Simulation summary

TaYBr7Cl (P1) was studied in r2SCAN (remark: doubtful: it includes the strain energy of another functional's geometry), where its energy of mixing from YTaCl8 and YTaBr8 in the P2 structure equals -0.575 meV/atom.